r2SCAN meta-GGA predicts that the (101) surface of L10 NiPt [P4/mmm] (remark: on (101), O next to Ni, H to Pt) has an energy barrier for H<sub>2</sub>O dissociation from the molecularly adsorbed state (r²SCAN) of 0.83 eV, an energy barrier for dissociating gaseous H<sub>2</sub>O on the surface (r²SCAN) of 0.32 eV and a r2SCAN transition-state energy for H<sub>2</sub>O dissociation of 0.323 eV.

r2SCAN meta-GGA predicts that the (001) surface of Ti2Nb3C5 [Immm] (remark: on (001), O next to Ti, H to C and Ti) has an energy barrier for H<sub>2</sub>O dissociation from the molecularly adsorbed state (r²SCAN) of 0.49 eV and a r2SCAN transition-state energy for H<sub>2</sub>O dissociation of -0.148 eV.

r2SCAN meta-GGA predicts that the (111) surface of Co<sub>23</sub>B<sub>6</sub> [Fm-3m] (remark: on (111), next to Co) has an energy barrier for H<sub>2</sub>O dissociation from the molecularly adsorbed state (r²SCAN) of 0.75 eV, an energy barrier for dissociating gaseous H<sub>2</sub>O on the surface (r²SCAN) of 0.11 eV, a dissociative chemisorption energy of H<sub>2</sub>O with fragments on neighbouring sites at the r²SCAN level of -1.01 eV and a r2SCAN transition-state energy for H<sub>2</sub>O dissociation of 0.105 eV.

r2SCAN meta-GGA gives the (001) surface of Ta<sub>4</sub>N<sub>5</sub> [I4/m] (remark: on (001), O next to Ta, H to N and Ta) an energy barrier for H<sub>2</sub>O dissociation from the molecularly adsorbed state (r²SCAN) of 0.16 eV and a r2SCAN transition-state energy for H<sub>2</sub>O dissociation of -0.686 eV.

r2SCAN meta-GGA gives the (001) surface of HfNbNi<sub>6</sub> [Pmm2] (remark: on the first side of (001), next to Hf and Ni) an energy barrier for H<sub>2</sub>O dissociation from the molecularly adsorbed state (r²SCAN) of 0.36 eV and a r2SCAN transition-state energy for H<sub>2</sub>O dissociation of -0.163 eV.

r2SCAN meta-GGA predicts that the (001) surface of ThNi<sub>2</sub>In [Pmma] (remark: on (001), O next to Th, H to In and Th) has an energy barrier for H<sub>2</sub>O dissociation from the molecularly adsorbed state (r²SCAN) of 0.63 eV and a r2SCAN transition-state energy for H<sub>2</sub>O dissociation of -0.053 eV.

r2SCAN meta-GGA gives the (001) surface of Rh<sub>3</sub>AuZn<sub>4</sub> [Pmmm] (remark: on the RhZn side of (001), O next to Rh and Zn, H to Rh) an energy barrier for H<sub>2</sub>O dissociation from the molecularly adsorbed state (r²SCAN) of 0.79 eV, an energy barrier for dissociating gaseous H<sub>2</sub>O on the surface (r²SCAN) of 0.42 eV, a dissociative chemisorption energy of H<sub>2</sub>O with fragments on neighbouring sites at the r²SCAN level of -0.36 eV and a r2SCAN transition-state energy for H<sub>2</sub>O dissociation of 0.419 eV.